DFT results

Ba2SrUO6 in P2_1/c, monoclinic, carriers: electrons / hybrid DFT (HSE06) / assured electron density-of-states effective mass (HSE06, without SOC): 11.08 m₀ / conduction-band complexity factor from non-SOC HSE06: 0.10 / assured HSE06 conduction-band complexity factor without SOC: 0.10 / minimum vertical CB1–CB2 splitting near the conduction band edge (HSE06, no SOC): 0.00 eV / minimum direct CB1–CB2 splitting near the conduction band bottom (HSE06, SOC neglected, up to 5 eV): 0.00 eV